compound  method  d(Al–Cl) at the transition state for the bond being cleaved [angstrom]  transition-state imaginary-mode wavenumber with immobile slab atoms, sign dropped [1/cm]  net Bader charge on the adsorbate in the activated complex [e]  ΔE_ZPE‡ for the forward reaction [eV]
elementary step AlClI2* → AlI2* + Cl* on the Al/Cu-terminated θ-CuAl2(101) surface  rev-vdW-DF2  3.05  82  -0.41  0.00